| Compound | Theory | Remark | Work of separation [J/m²] |
|---|---|---|---|
| orthorhombic Cu₃Sn (001)/orthorhombic BaCO₃ (100) | r²SCAN+rVV10 | this method failed a lab check: work of separation | 0.58 |